Computed values

EuAuGe [Imm2] by DFT (r2SCAN) -> states at the Fermi level per eV per atom of its element (Eu 5d) 0.44, states at the Fermi level per eV per atom of its element (Eu 4f) 0.46, states at the Fermi level per eV per atom of its element (Au 5d) 0.052, states at the Fermi level per eV per atom of its element (Ge 4s) 0.034, states at the Fermi level per eV per atom of its element (Ge 4p) 0.21
Y$_{5}$Sn$_{2}$Si$_{2}$ [Cmce] by DFT (r2SCAN) -> shear modulus 32.6 GPa, Young's modulus 83.5 GPa, Poisson ratio 0.28, density 5.22 g/cm³, hydrostatic bulk modulus 63.6 GPa, universal anisotropy index 1.2